{"formula": "Pb4SnZnTe6", "sg": "P1", "xc": "HSE", "computed largest spacing between adjacent energy levels near the Fermi level [eV]": 0.596, "computed gap between the highest occupied and lowest unoccupied levels [eV]": 0.596}
{"formula": "ZnMoF6", "sg": "C2/m", "case": "freestanding sheet, 2 layers", "xc": "HSE", "max. atomic spin moment m_s [μB]": 1.276}
{"formula": "InSiTe3", "sg": "P-31m", "case": "B-for-Si substitution (B_{Si}), 1 in 6", "xc": "MACE-MPA-0+D3(BJ) (machine-learned potential)", "energy of substitution [eV]": 0.86}
{"formula": "PbTl2OsO6", "sg": "R-3", "case": "Zr-for-Tl substitution (Zr_{Tl}), 1 in 6", "xc": "GGA-PBEsol", "remark": "doubtful: the moment doesn't fit the electron count, so bands are partly filled on this k-mesh", "total magnetization of the cell [μB]": 0.689, "max. atomic spin moment m_s [μB]": 0.363}
{"formula": "InAl2AsSb2", "sg": "Imm2", "case": "(010) surface, 12.9 Å film", "xc": "r²SCAN", "computed band gap E_g [eV]": 1.00}
{"formula": "AgCu15Al4", "sg": "P4/mmm", "xc": "AM05", "density of states N(E) averaged over approximately E_F ± 0.4 eV [states/eV per atom]": 0.311}
{"formula": "HfTaC2", "sg": "P4/nmm", "case": "(100) surface, 9.6 Å film", "xc": "r²SCAN", "density of states N(E) averaged over approximately E_F ± 0.2 eV [states/eV per atom]": 0.338}
{"formula": "ordered Hf0.5Zr0.5Cu3", "sg": "Pmm2", "case": "Fe-for-Cu substitution (Fe_{Cu}) (site 3 of 4), 1 in 24", "xc": "HSE", "density of states N(E) averaged over approximately E_F ± 0.4 eV [states/eV per atom]": 0.384}
{"formula": "Pb4MgSe3S2", "sg": "P1", "xc": "GLLB-SC", "computed band gap E_g [eV]": 1.82}
{"formula": "CaPb2Te3", "case": "slab model of the (010) surface, about 10 Å thick", "xc": "HSE", "E_vac − E_VBM [eV]": 4.72}
{"formula": "NbTi5C6", "sg": "C2/m", "case": "(010) surface, 4.6 Å film", "xc": "GGA-PBEsol", "surface energy σ [J m-2]": 3.94}
{"formula": "beta-KP2SbSe6", "sg": "P21", "case": "Ba-for-K substitution (Ba_{K}), 1 in 4", "xc": "HSE", "computed largest spacing between adjacent energy levels near the Fermi level [eV]": 1.306, "computed gap between the highest occupied and lowest unoccupied levels [eV]": 0.912, "total magnetization of the cell [μB]": 1, "max. atomic spin moment m_s [μB]": 0.342}
{"formula": "SnSSe", "sg": "P63mc", "case": "Cl-for-Se substitution (Cl_{Se}), 25% Cl", "xc": "r²SCAN+D3(BJ)", "computed gap between the highest occupied and lowest unoccupied levels [eV]": 0.000}
{"formula": "dinickel silicide(100) slab", "sg": "P4/nmm", "case": "8.5 Å film", "xc": "r²SCAN+rVV10", "density of states N(E) averaged over approximately E_F ± 0.2 eV [states/eV per atom]": 0.343}
{"formula": "PbCO2Cl(110) slab", "sg": "C2/m", "case": "16.6 Å film", "xc": "GGA-PBEsol", "surface energy σ [J m-2]": 0.20}
{"formula": "Ta4Nb4Cr12CoNi3", "sg": "C2/m", "xc": "HSE", "computed band gap E_g [eV]": 0.00}
{"formula": "NaCl-type magnesium selenide", "case": "Sn-for-Se substitution (Sn_{Se}), 1 in 27", "xc": "r²SCAN", "total magnetization of the cell [μB]": 2, "max. atomic spin moment m_s [μB]": 0.631}
{"formula": "Pt2Au", "sg": "I4/mmm", "case": "(110) surface, 5.9 Å film", "xc": "HSEsol", "density of states N(E) averaged over approximately E_F ± 0.2 eV [states/eV per atom]": 0.567}
{"formula": "zinc oxide(110) slab", "sg": "I4cm", "case": "9.0 Å film", "xc": "HSE", "surface energy σ [J m-2]": 0.99}
{"formula": "CdHg2S3", "sg": "I-4m2", "xc": "Stillinger-Weber (force field)", "volume [Å³ per atom]": 25.0}
{"formula": "CdZn4S4Se", "sg": "I-4m2", "case": "I substituting for Se, 1 in 5", "xc": "PET-MAD-S 1.6 (machine-learned potential)", "energy of substitution [eV]": 0.92}
{"formula": "hexagonal GeSb4Te7", "sg": "P-3m1", "case": "Zr substituting for Sb (site 2 of 2), 1 in 16", "xc": "HSE", "computed largest spacing between adjacent energy levels near the Fermi level [eV]": 0.661, "computed gap between the highest occupied and lowest unoccupied levels [eV]": 0.000, "expt.": "GeSb4Te7 (amorphous): optical gap 0.5 eV (film, optical transmission)"}
{"formula": "barium iron niobate", "sg": "Fm-3m", "case": "S-for-O substitution (S_{O}), 1 in 24", "xc": "r²SCAN+rVV10", "remark": "not the ground state", "computed largest spacing between adjacent energy levels near the Fermi level [eV]": 0.692, "computed gap between the highest occupied and lowest unoccupied levels [eV]": 0.692}
{"formula": "CsH2I", "sg": "Pmmn", "xc": "r²SCAN+rVV10", "remark": "doubtful", "hole eff. mass (directional harmonic avg.) [m0]": 1.645}